First-principles data

formula & space group & functional & D$_{calc}$ [g/cc] & energy above the convex hull of competing phases [meV atom⁻¹] \\
\hline
Cs2MnPdBr6 & Fm-3m & r2SCAN+U+rVV10 & 5.01 & 45 \\